With PBEsol, we obtain for a neutral S interstitial in Mg6S5Se (space group P3m1) (36-atom cell) a maximum host-atom displacement Δr_max of 1.473 Å. Calculations on orthorhombic Na2Bi2Se3S (space group Imm2) with LDA (remark: doubtful: the cell and its end members may not have kept one structure) yield a mixing enthalpy with respect to I41/amd NaBiS2 and I41/amd NaBiSe2 of 7.768 meV/atom.